Simulation summary

r²SCAN+rVV10 predicts that gold(I) sulfide (space group Pn-3m) (remark: with spin-orbit coupling) has an energy relative to the most stable decomposition products of 58 meV per atom. r²SCAN gives Cs2Bi2V2WO12 (space group C2/c) (remark: with spin-orbit coupling) an energy relative to the most stable decomposition products of 31 meV per atom.